DFT results

Q: What does r2SCAN+rVV10 give for SiMe3(NMe2) adsorbed on chlorinated monoclinic HfO2(-111), with 2.3 terminal Cl and 6.9 bridging Cl per nm² (coverage 0.76 per nm², intact)?
A: The shortest adsorbate-surface H(ads)···Cl(surf) contact (non-bonded) is 2.82 Å and the largest change in Si-N bond length on adsorption is 0.014 Å.

Q: What does r2SCAN+rVV10 give for SiH2(NHtBu)2 adsorbed on Si0.5Ge0.5(100)-(2×1), with one Cl on each dimer atom (non-dissociative adsorption, θ = 0.41 nm⁻²) (remark: one random arrangement of the alloy)?
A: The shortest adsorbate-surface H(ads)···Cl(surf) contact (non-bonded) is 2.87 Å.

Task: estimate the r2SCAN+rVV10 result for atomic H adsorbed on α-cristobalite SiO2(101) with 4.9 Cl per nm² (θ = 0.61 nm⁻²).
Answer: shortest adsorbate-surface H(ads)···Cl(surf) contact (non-bonded) 3.22 Å

Q: What does r2SCAN+rVV10 give for SiH2(NHtBu)2 adsorbed on Si(100)-(2×1), with one Cl on each dimer atom (non-dissociative adsorption, θ = 0.42 nm⁻²)?
A: The shortest adsorbate-surface H(ads)···Cl(surf) contact (non-bonded) is 2.64 Å.

Q: What does r2SCAN+rVV10 give for H2S on the Ge(100)-(2×1):Cl surface, one Cl on every dimer atom (non-dissociative adsorption, θ = 0.78 nm⁻²)?
A: The shortest adsorbate-surface H(ads)···Cl(surf) contact (non-bonded) is 3.04 Å and the largest change in S-H bond length on adsorption is 0.001 Å.